Calculated properties

We ran a mean-field microkinetic model on r2SCAN+rVV10//rev-vdW-DF2 (worse than guessing on published processes) on the TiN film grown by thermal ALD from sequential TiF₄ and (CH₃)₂NNH₂ exposures, in that order, on N/Ti-terminated TiN(100) (doses: 10 Pa for 2 s then 100 Pa for 10 s, with 5 s purges) (remark: this model missed its lab check; the model lacks some of a nitride's states, so a lack of growth may be false; no growth of TiN; that may be false, as this functional puts deposition too far uphill) and found that its net number of N atoms deposited per unit area per cycle at 100 °C is 0.00 atoms/nm², its net number of Ti atoms deposited per unit area per cycle at 100 °C is 0.00 atoms/nm², its net number of N atoms deposited per unit area per cycle at 200 °C is 0.00 atoms/nm², its net number of Ti atoms deposited per unit area per cycle at 200 °C is 0.00 atoms/nm², its net number of N atoms deposited per unit area per cycle at 300 °C is 0.00 atoms/nm² and its net number of Ti atoms deposited per unit area per cycle at 300 °C is 0.00 atoms/nm².